cubic TiFeTe (space group #216)
functional: GGA-PBEsol
electron effective mass: 0.66 mₑ

tetragonal SrAgSBr (space group #129)
functional: GGA-PBEsol
volume: 24.8 Å3/atom

SnGeSi2O8 (space group Pmmm), +0.5% uniaxial strain along [010]
functional: rigid-ion Morse (force field)
volume: 9.5 Å3/atom

orthorhombic Sn3SiGe2 (space group #44)
functional: GGA-PBEsol
volume: 27.9 Å3/atom

cubic RbPbBr3
functional: r²SCAN
remark: without LO-TO splitting
highest optical phonon frequency at Γ: 97 1/cm

NbAlN2 (space group P-3m1), +2.4% biaxial strain in the (0001) plane, other dimensions held
functional: GGA-PBE
wavenumber of the lowest-lying optical phonon at the Brillouin zone centre (negative if imaginary): 177.5 1/cm

tetragonal ordered Ge0.25Si0.75O2 (space group #115)
functional: HSE06@PBE
calculated minimum vertical band gap: 6.781 eV

tetragonal ordered Ge0.75Sn0.25 (space group #115), -1.2% uniaxial strain parallel to [110]
functional: DFT-LDA
volume: 24.4 Å3/atom

rhombohedral MnVO3 (space group #161)
functional: MACE-MPA-0 (machine-learned potential)
remark: doubtful: it relaxed to a cell whose proportions differ from the given one's by over 8%; without LO-TO splitting
highest optical phonon frequency at Γ: 632 1/cm

trigonal ordered Mg0.5Zn0.5O (space group #156), -1.5% biaxial strain parallel to (0001)
functional: SevenNet-l3i5 (machine-learned potential)
volume: 12.1 Å3/atom

orthorhombic MgZn2Te3 (space group #44), +1% biaxial strain parallel to (001)
functional: GGA-PBEsol
wavenumber of the lowest-lying optical phonon at the Brillouin zone centre (negative if imaginary): 50.05 1/cm

hexagonal MoReS4 (space group #187), at p = 1 GPa
functional: HSE
max. atomic spin moment ms: 0.775 μB

hexagonal ordered Na0.5Li0.5Te (space group #194), +1.5% biaxial strain parallel to (0001)
functional: MACE-MPA-0 (machine-learned potential)
strain energy Es: 2.272 meV/atom
⟨σ∥⟩ (tension positive): 0.830 GPa

tetragonal Ba2TiSnO6 (space group #123), +1.6% biaxial strain parallel to (001)
functional: SCAN
volume: 13.7 Å3/atom

cubic Cs2TaBiS6 (space group #225)
functional: PET-OMAD-S (machine-learned potential)
E_f: -0.67 eV atom⁻¹

delafossite YCuO2 (space group #166), +0.5% uniaxial strain parallel to [0001]
functional: GGA-PBEsol
calculated bandgap: 2.65 eV
measured: unstrained YCuO2 (phase not stated): optical gap = 3.5 eV